## non-crystalline Ga$_2$O$_3$, Ga atom (bonded to 4 O; 3.19 Å from the defect) at an O vacancy (charge 0; the missing O was bonded to 3 Ga; nearest metals Ga at 1.4 Å, Ga at 1.5 Å, Ga at 2.3 Å, Ga at 3.2 Å and Ga at 3.6 Å)
r²SCAN results
remark: such values missed their lab check; a learned potential made the glass
quadrupole coupling C_Q of ⁷¹Ga: -10.0 MHz
field-gradient asymmetry η: 0.68

## monoclinic HfO$_2$ (P2$_1$/c), F$_\text{O}$-C$_\text{O}$, charge +2, spin 1/2, on the O site with 3 Hf at a mean 2.08 Å and the O site with 3 Hf at a mean 2.08 Å, about C1 symmetry, nucleus: Hf with 7 O at 2.03 to 2.23 Å, 3.14 Å from the atom with the most spin
PBEsol on HSE06 geometries results
net spin on the atom (in its Voronoi cell): 0.013 electrons

## gas-phase reaction AlMe2I → AlMe2 + I
ωB97M(2)//PBE0-D3(BJ) results
remark: not checked against measurements
bond dissociation enthalpy at 298 K: 366.6 kJ/mol

## otherwise H-covered Si(001)-2×1, reaction H2O(g) → OH* + H* (dissociative adsorption) at neighbouring atoms of two dimers in one row (bare Si and bare Si), 2.36 nm² cell
transition-state theory on RPBE//r2SCAN+rVV10 results
remark: r2SCAN+rVV10 missed its lab check on barriers
log10 of the rate of crossing the barrier in s⁻¹ (from the gas at 1 Torr, per free site, 1000 °C): 3.8

## Mo monomer on monolayer WS$_2$
r2SCAN+rVV10 results
remark: this method missed its lab check on metal adatoms; functionals disagree on its spin
adsorption energy from the free atom (negative if bound): -0.809 eV

## Ru(C$_2$H$_5$)Cl(CO)$_3$* + H* → RuCl(CO)$_3$* + C$_2$H$_6$* step on the (0001) surface of Ru
harmonic transition-state theory on rev-vdW-DF2 results
remark: this method missed its lab check on barriers; a ligand is bound by another atom than usual
log10 of the forward rate constant in s⁻¹ (200 °C, per site at unit coverages): 0.4
log10 of the forward rate constant in s⁻¹ (300 °C, per site at unit coverages): 2.7
log10 of the forward rate constant in s⁻¹ (400 °C, per site at unit coverages): 4.3

## standard-density a-SiO$_2$ network prepared by the bond-switch technique, reaction Si-O + HF → Si-F + H-O of one molecule with one Si-O bond, at one 1.63 Å bond picked as typical, with the attacked Si bonded to 4 O, and the leaving O to 2 Si at an angle of 130° to the bond
rev-vdW-DF2 on r2SCAN+rVV10 geometries results
remark: the same calculation in r2SCAN+rVV10 missed its lab check on reaction energies; the glass is a bond-switching model
reaction energy (from the free gas and the empty glass, negative if favourable): -0.02 eV

## Cu2O(100) with 5.6 bridging OH per nm² (a model of copper's native oxide), reaction Ru(cymene)(chd) → C16H21Ru* + H* (by C-H scission; Ru(cymene)(chd) = (1,3-cyclohexadiene)(p-cymene)ruthenium), 1.43 nm² cell
HSE06-D3(BJ)//r2SCAN+rVV10 results
remark: not checked against measurements
reaction energy (from the separated reactants to the adsorbed products): 0.15 eV

## gaseous WCl3(OH)⁻, quartet, anion of: trichloro(hydroxo)tungsten
B2GP-PLYP-D3(BJ)//ωB97X-D3(BJ) results
remark: the doublet is spin-contaminated, so the true gap may differ much
electronic energy of the doublet relative to the quartet: 0.30 eV

## Mg-substituted polar orthorhombic Hf$_{0.5}$Zr$_{0.5}$O$_2$ with Mg on 3.12% of cation sites and 1.56% of the O sites vacant to compensate it, (001) film at 0% biaxial strain, one quasi-random Zr16Hf15MgO63 cell, uniform polarization reversal with oxygen crossing the cation planes, through Pbcm
HSE06 on r2SCAN+rVV10 geometries results
remark: not checked against measurements
switching barrier: 173.3 meV per formula unit

## gas-phase dissociative ionization e⁻ + IrMe(CO) → IrMe⁺ + CO + 2 e⁻
ωB97M-V//ωB97X-D3(BJ) results
remark: not checked against measurements; unsure, as CCSD(T) disagrees; includes a large, rough spin-orbit shift
thermochemical threshold energy at 0 K: 10.18 eV

## gaseous SiH2(NHtBu), name: (tert-butylamido)dihydridosilicon
r2SCAN-D4//ωB97X-D3(BJ) results
remark: not checked against measurements
vertical ionization energy: 7.10 eV
adiabatic ionization energy: 6.33 eV
vertical electron affinity: 0.20 eV
adiabatic electron affinity: 0.95 eV
anion vertical detachment energy: 1.67 eV

## unsupported 5-cation-layer Hf$_{0.5}$Zr$_{0.5}$O$_2$ (111) slab cleaved from the centrosymmetric orthorhombic Pbcn phase, indexed on a 4.9 × 5.7 × 5.2 Å cell, Hf and Zr in alternate planes, with 4 H2O taken up on each face per 48 Å² cell
one-shot HSE06 on r2SCAN+rVV10 orbitals and geometries results
remark: the same calculation in r2SCAN+rVV10 missed its lab check
surface energy (mean of both faces, relative to the crystal and free H2O at 0 K): -0.23 J/m²
energy change from the bare film (per H2O taken up, negative if favorable): -1.148 eV

## h-BN (P6$_3$/mmc), point defect Au$_\text{B}$
HSE06 results
distance from the Au atom to its nearest neighbour, N (charge -2): 2.13 Å
displacement of the Au atom from the lattice site (charge -2): 1.28 Å

## gas-phase dissociation InHMe2 → InHMe + CH3
B2GP-PLYP-D3(BJ)//ωB97X-D3(BJ) results
remark: not checked against measurements
bond dissociation energy at 0 K: 2.67 eV

## (100)-oriented Si$_{0.5}$Ge$_{0.5}$ with a 2×1 surface whose dimer atoms each carry one H, etch step (*Si)2SiH2 + H(g) → (*Si)SiH3 + *Si• (H• breaking the Si-Si back bond; once the site has reacted with 1 H2), at a site with one Si that starts bonded to H at 1.49, H at 1.49, Si at 2.35 and Si at 2.35 Å, whose 2.35 Å bond breaks, 1.22 nm² cell
HSE06-D3(BJ)//r2SCAN+rVV10 with a ωB97M-V cluster correction results
remark: not checked against measurements; one random arrangement of the alloy
reaction energy (from the separated reactants to the product): -1.08 eV